{"compound": "strontium gallate(0001) surface", "space_group": "P63, No. 173", "method": "DFT-r2SCAN", "remark": "may be polar", "surface energy γ [J/m^2]": 1.17}